| Crystal | Symmetry | Case | Method | Formation energy [eV] |
|---|---|---|---|---|
| YRhCd2 | Cmcm | neutral Y vacancy (V(Y)), Y-rich | r²SCAN | 3.29 |
| Cu6Cd3SnGe2S12 | I-42m | neutral S vacancy (V(S)), S-rich | r²SCAN | 1.71 |
| ScZr5N6 | C2/m | neutral N vacancy, N-rich | r²SCAN | 3.78 |
| CsSnTeSe2 | P-1 | neutral Se vacancy, Se-rich | r2SCAN+rVV10 | 1.00 |
| La3Bi2Te | Immm | neutral Te vacancy (V(Te)), Te-rich | r2SCAN+rVV10 | 4.80 |
| siliceous ferrierite (SiO2) | Immm | neutral Si vacancy, Si-rich | r²SCAN | 14.97 |
| AlWO4 | C2/m | neutral O vacancy (V(O)), O-rich | r²SCAN | 6.05 |
| LaTiO2N (lanthanum titanium oxynitride) | I2_12_12_1 | neutral N vacancy (V(N)), N-rich | r²SCAN | 2.98 |
| CuInSeS | I2_12_12_1 | neutral Cu vacancy (V(Cu)), Cu-rich | r²SCAN | 0.44 |
| Sr6Nb7O21 | R-3 | neutral O vacancy (V(O)), O-rich | r²SCAN | 6.59 |
| GdZnGe | P63/mmc | neutral Zn vacancy, Zn-rich | r²SCAN | 0.99 |
| Sn2Ge4Te7 | R-3m | neutral Te vacancy, Te-rich | r2SCAN+rVV10 | 0.89 |
| La2Sn2O7 (lanthanum stannate) | Fd-3m | neutral O vacancy (V(O)), O-rich | r²SCAN | 4.77 |
| Ag3TaS4 | P-43m | neutral Ta vacancy, Ta-rich | r²SCAN | 6.25 |
| Ti2CN | P4/mmm | neutral N vacancy (V(N)), N-rich | r²SCAN | 3.05 |
| LuZrN2 | R-3m | neutral N vacancy (V(N)), N-rich | r²SCAN | 4.30 |